Calculated properties

Formula; Case; Functional; Remark; Result
bare CoSi2(111), ending in a Si-Co-Si trilayer; "surface Co atom (bonded to 7 Si, and to Br of the adsorbate; 0.5 Å below the adsorbate-free surface's top heavy atom) beside adsorbed atomic Br, coverage 0.91 per nm²"; r²SCAN ΔSCF on r²SCAN+rVV10 geometries; "its lab check passed, but had no case like this; its calibration, in a metal, may not carry over"; Co 2p3/2 BE (vs. EF, one-point calibration to experiment) 778.22 eV
clean Co(0001); "surface Co atom (bonded to H and 9 Co; level with the adsorbate-free surface's top heavy atom; one of 2 alike) beside reacted RuCp2 (split into C10H9Ru (on Co) and H (on Co)), surface concentration Γ = 1.19 nm⁻²"; r²SCAN ΔSCF on r²SCAN+rVV10 geometries; "its lab check passed, but had no case like this; its calibration, in a metal, may not carry over; other products may be lower; about the mean of a spin-split line"; Co 2p3/2 BE (vs. EF, one-point calibration to experiment) 778.36 eV
pristine TiN (100) facet; Co atom (bonded to 4 C, and to N and Ti of the surface) of intact adsorbed CoCp(CO)2, surface concentration Γ = 0.86 nm⁻²; r²SCAN ΔSCF on r²SCAN+rVV10 geometries; "its lab check passed, but had no case like this; partly dissociated, with a bond stretched by over 18%; its calibration, in a metal, may not carry over; less sure for a transition metal in a compound"; Co 2p3/2 BE (vs. EF, one-point calibration to experiment) 779.33 eV
clean Ir(111); Co atom (bonded to 7 C, and to 2 Ir of the surface) of intact adsorbed CoCp(CO)2, surface concentration Γ = 0.98 nm⁻²; r²SCAN ΔSCF on r²SCAN+rVV10 geometries; "its lab check passed, but had no case like this; partly dissociated, with a bond stretched by over 18%; its calibration, in a metal, may not carry over; at best metastable, as a reacted form is lower; less sure for a transition metal in a compound"; Co 2p3/2 BE (vs. EF, one-point calibration to experiment) 778.85 eV
α-cristobalite SiO2 (101) with silanol number αOH = 4.9 nm⁻² (single silanols); "Co atom (in a molecule with no bond to the surface; bonded to 7 C) of intact adsorbed CoCp(CO)2, surface concentration Γ = 0.61 nm⁻²"; HSE06 ΔSCF on r²SCAN+rVV10 geometries; "its lab check passed, but had no case like this; its calibration, in a metal, may not carry over; less sure for a transition metal in a compound"; Co 2p3/2 core ionization energy (relative to the vacuum level of the surface with no adsorbate, calibrated using one experimental peak) 786.86 eV